DFT results

We ran BEEF-vdW on the (11-20) surface plane of hexagonal calcium vanadium boride (CaVB₄) [P6/mmm] (9.1 Å thick) and found that its density of states within about 0.2 eV of the Fermi level is 0.355 states/eV per atom.

We ran SOGGA on tetragonal intermetallic ScTiPd₂(110) surface [P4/mmm] (8.9 Å thick) and found that its density of states within about 0.2 eV of the Fermi level is 1.104 states/eV per atom.

When tetragonal intermetallic Ti₄Fe(100) surface [I4/m] (10.6 Å thick) is calculated with DFT-HSE06, the density of states within about 0.2 eV of the Fermi level is 0.773 states/eV per atom.

When monoclinic Pt₁₀GeSi₄(110) surface [C2/m] (10.7 Å thick) is calculated with MS1, the density of states within about 0.2 eV of the Fermi level is 0.409 states/eV per atom.

We ran DFT-r2SCAN on tetragonal Sc₄SiSe₃(100) surface [I4/mmm] (8.1 Å thick) (remark: doubtful) and found that its density of states within about 0.2 eV of the Fermi level is 0.382 states/eV per atom.

When monoclinic zirconium nickel silicide (Zr₂NiSi₂) [C2/m] is calculated with DFT (LDA), the density of states within about 0.2 eV of the Fermi level is 0.596 states/eV per atom.

When hexagonal intermetallic Hf₃Zr₃GaBi₂(10-10) surface [P-62m] (19.7 Å thick) is calculated with r2SCAN+rVV10+SOC, the density of states within about 0.2 eV of the Fermi level is 0.712 states/eV per atom.

When tetragonal intermetallic Pt₄Cu₅(100) surface [I4/mmm] (3.9 Å thick) is calculated with DFT-HSE06 (remark: doubtful), the density of states within about 0.2 eV of the Fermi level is 0.404 states/eV per atom.

When orthorhombic KNi₂Sb₂P₂(100) surface [Immm] (9.4 Å thick) is calculated with DFT-PBEsol, the density of states within about 0.2 eV of the Fermi level is 0.481 states/eV per atom.

When the (11-20) surface plane of rhombohedral lanthanum chromium arsenide (LaCrAs₂) [R-3m] (8.0 Å thick) is calculated with DFT-r2SCAN, the density of states within about 0.2 eV of the Fermi level is 0.302 states/eV per atom, the spin polarisation near the Fermi level is 59.81 % and the largest spin moment on one atom is 3.388 μB.

When cubic intermetallic MgZrPdCu [F-43m] is calculated with mBEEF, the density of states within about 0.2 eV of the Fermi level is 0.753 states/eV per atom and the mean Fermi velocity is 4.240 10⁵ m/s.

When a (010) film of intermetallic Ru₃Ga₂Al (around 13 Å thick, {110} surface in the parent cubic setting, substitutional Ge on the outermost Ga sites) is calculated with DFT-r2SCAN, the density of states within about 0.2 eV of the Fermi level is 0.753 states/eV per atom.

When tetragonal intermetallic RhCo₄Al₅(101) surface [P4/mmm] (11.2 Å thick) is calculated with DFT-PBEsol, the density of states within about 0.2 eV of the Fermi level is 0.564 states/eV per atom, the spin polarisation near the Fermi level is -12.98 % and the largest spin moment on one atom is 1.349 μB.

When tetragonal intermetallic BaAg₂Bi₂(100) surface [P4/nmm] (7.4 Å thick) is calculated with HSE12s, the density of states within about 0.2 eV of the Fermi level is 0.430 states/eV per atom.

We ran DFT (LDA) on the (100) surface plane of orthorhombic scandium titanium nitride (ScTiN) [Pnma] (10.6 Å thick) (remark: doubtful: the cells may differ in a second way, such as a distortion that only some of them made, so their differences needn't come from the stated change) and found that its density of states within about 0.2 eV of the Fermi level is 0.884 states/eV per atom.

We ran rev-vdW-DF2 on a sheet of monoclinic HfTaS₂Se₂ [Cm] (2 ML) and found that its density of states within about 0.2 eV of the Fermi level is 0.393 states/eV per atom.